crystal; space group; method; result
LiCuO; I4/mmm; TASK; calculated E_g,dir^TASK − E_g,fund^TASK 0.47 eV
MgNi4O8; R-3m; r²SCAN+U; "modulus of rigidity (G) 76 GPa; Young's modulus 191 GPa"
Cu2GaAlSe4; I-4; r²SCAN+rVV10; K_0 74 GPa
zinc aluminate spinel; -; HSE06 with spin-orbit coupling where it matters, over all directions; conduction-band effective mass 0.38 m₀
Ca5In3; I4/mcm; DFT (r2SCAN); "modulus of rigidity (G) 16 GPa; Young's modulus 40 GPa"
Al26BP27; F-43m; B3LYP; formation energy from the elements -0.9 eV per atom
Fe13Co3; Pm-3m; DFT (r2SCAN); net spin moment 2.5 μB/atom
(100) CuNi2O4 surface; Fd-3m; DFT (r2SCAN); DFT-r2SCAN adsorption energy of atomic fluorine 0.225 eV